{"formula": "hexagonal TaB2", "case": "uniaxial strain ε = +2.4% along [11-20]", "xc": "PET-MAD-S 1.6 (machine-learned potential)", "lowest Γ-point phonon frequency excluding acoustic modes (imaginary reported as negative) [1/cm]": 396.0}